Simulation summary

CaSF in Cmce, no. 64 by r2SCAN → net spin moment 0.0 Bohr magnetons per atom
MoW2Ta3LaS12 in P3, no. 143 by r²SCAN+rVV10 → net spin moment 0.0 Bohr magnetons per atom
ThNiO in Cmcm, no. 63 by PBEsol → net spin moment 0.0 Bohr magnetons per atom
TcSn4Hg3Ag8Te8Se8 in C2, no. 5 by r²SCAN+rVV10 → net spin moment 0.0 Bohr magnetons per atom
Sr2AlVO6 in Fm-3m by r2SCAN → net spin moment 0.0 Bohr magnetons per atom
GaSr4KAs2Te3 in P42/m, no. 84 by r²SCAN+rVV10 → net spin moment 0.0 Bohr magnetons per atom
GeSi5C6 in P31m, no. 157 by r²SCAN+rVV10 → net spin moment 0.0 Bohr magnetons per atom
YLaSrO4 in Pnma, no. 62 by r2SCAN → net spin moment 0.0 Bohr magnetons per atom
TiAl2Mg2BaSi2O12 in C2, no. 5 by r2SCAN → net spin moment 0.0 Bohr magnetons per atom
NiCoSiO4 in Imma by r²SCAN+U → net spin moment 0.0 Bohr magnetons per atom
CsZr8W60Bi8 in Cmmm by r²SCAN+rVV10 (remark: the magnetic order is undecided) → net spin moment 0.0 Bohr magnetons per atom
SnHf5N8 in C2/m, no. 12 by r2SCAN → net spin moment 0.0 Bohr magnetons per atom